1. α-cristobalite SiO<sub>2</sub>(101) surface with 4.9 single silanol groups per nm², band of the O-H stretch of weakly hydrogen-bonded OH bonded to Si (4 modes per cell), cell covering 1.6 square nanometres: rev-vdW-DF2 (remark: not checked against measurements) I<sub>IR</sub> per cell (E ⊥ surface) 68 km/mol